Calculated properties

HfMoN2(11-20) in P-6m2, 9.0 Å slab
functional: GGA-PBE
remark: doubtful: it includes the strain energy of another functional's geometry
surface energy σ: 1.27 J/m²

4H-silver(0001), 4.7 Å slab
functional: PET-MAD-S 1.6 (machine-learned potential)
surface energy σ: 0.92 J/m²
experiment: Ag (Fm-3m): mean surface energy = 1.14 J/m² (crystal-vapor)

TiIrSi2(010) in P2_1/m, 8.0 Å slab
functional: GGA-PBEsol
surface energy σ: 1.56 J/m²

Si3C2Ge(100) in Imm2, 6.5 Å slab
functional: LDA
remark: doubtful: it includes the strain energy of another functional's geometry
surface energy σ: 1.75 J/m²

PbCdSSe in R3m, (11-20) surface, 8.3 Å film
functional: GGA-PBE
surface energy σ: 0.22 J/m²

Ga4PAs2Sb(010) in Cm, 6.2 Å slab
functional: GGA-PBE
surface energy σ: 0.56 J/m²

Pb3HgSeTe3(010) in Amm2, 18.2 Å slab
functional: GGA-PBE
surface energy σ: 0.31 J/m²

Ag2GeS3(100) in Cmc2_1, 5.8 Å slab
functional: PET-MAD-S 1.6 (machine-learned potential)
surface energy σ: 0.20 J/m²

rock-salt sodium fluoride(001) in Fm-3m, 6.8 Å slab
functional: r2SCAN+D3(BJ)
remark: doubtful: it includes the strain energy of another functional's geometry
surface energy σ: 0.52 J/m²

AlSb (aluminum antimonide), (110) surface, 8.8 Å slab
functional: PET-OMat-S (machine-learned potential)
surface energy σ: 0.54 J/m²

InGaAsSb(11-20) in R3m, 8.5 Å slab
functional: MACE-MPA-0 (machine-learned potential)
surface energy σ: 0.32 J/m²

TiCrN2(110) in P4/mmm, 4.2 Å slab
functional: GGA-PBEsol
surface energy σ: 1.35 J/m²

magnesium metagermanate ilmenite(11-20), 9.8 Å slab
functional: rigid-ion Morse (force field)
surface energy σ: 1.92 J/m²

HfTiO4 (hafnium titanate) in P2_1/m, (010) surface, 5.8 Å slab
functional: PET-MAD-S 1.6 (machine-learned potential)
surface energy σ: 0.51 J/m²

Sn3C2Ge(11-20) in P3m1, 7.6 Å slab
functional: GGA-PBE
remark: doubtful: it includes the strain energy of another functional's geometry
surface energy σ: 0.71 J/m²

In2MoO6(001) in P4_2/mnm, 9.6 Å slab
functional: PET-MAD-S 1.6 (machine-learned potential)
surface energy σ: 1.40 J/m²